Simulation summary

compound; symmetry; system; functional; remark; result
Y3Ge2Si2; C2/m; (001) facet, 6.7 Å film; GGA-PBEsol; -; electron work function 2.91 eV
Ba3WO6; C2/m; (010) surface, 9.1 Å film; HSE; -; calculated direct gap E_g,dir 3.351 eV
Ta4Pd; P-1; -; revTPSS; -; density of states N(E) averaged over approximately E_F ± 0.4 eV 0.863 states/eV per atom
CuInSn; R-3m; (11-20) facet, 8.9 Å film; GGA-PBEsol; -; surface formation energy 0.68 J m⁻²
Ge3Si4C3; Cm; -; GFN1-xTB (tight binding); -; density of states N(E) averaged over approximately E_F ± 0.4 eV 0.211 states/eV per atom
Cd4ZnS5; Imm2; (100) facet, 6.1 Å film; HSE; -; surface formation energy 0.43 J m⁻²
Mn4Ru8SbAs3; Pm-3m; -; GGA-PBEsol; -; volume per atom 13.6 Å³/atom
ZrAg2Si2; Fmmm; -; optPBE-vdW; -; density of states N(E) averaged over approximately E_F ± 0.4 eV 0.360 states/eV per atom
EuCuGa3; I4mm; -; GGA-PBEsol; not the ground state; "density of states N(E) averaged over approximately E_F ± 0.4 eV 1.561 states/eV per atom; electron spin polarization in an energy window around E_F 77.79 %; largest single-site spin moment (m_max) 6.698 Bohr magnetons"
ScGa3Al2N6; R3; neutral Ga interstitial, 48-atom cell; LDA; doubtful; "total spin magnetic moment of the cell 0.471 Bohr magnetons; largest single-site spin moment (m_max) 0.195 Bohr magnetons"
HfZr2Rh2NiAl3; Amm2; (010) facet, 18.2 Å film; r²SCAN; -; electron work function 3.75 eV
Sr6TaO8; Fm-3m; Ca substituting for Sr, 1 in 12; PET-OMat-S (machine-learned potential); -; substitutional energy -0.20 eV
FeSbSe; P2_1/c; (010) facet, 12.1 Å film; LDA; doubtful: it includes the strain energy of another functional's geometry; surface formation energy 1.24 J m⁻²
SrMg8Zn4; C2/m; neutral antisite Zn on the Mg sublattice (12-fold site), 26-atom cell; optB88-vdW; doubtful; density of states N(E) averaged over approximately E_F ± 0.4 eV 0.354 states/eV per atom
IrPdCuGa; F-43m; -; rev-vdW-DF2; -; density of states N(E) averaged over approximately E_F ± 0.4 eV 0.438 states/eV per atom
ZrSbSe; C2/m; Mo substituting for Sb, 1 in 10; GGA-PBEsol; -; density of states N(E) averaged over approximately E_F ± 0.4 eV 0.327 states/eV per atom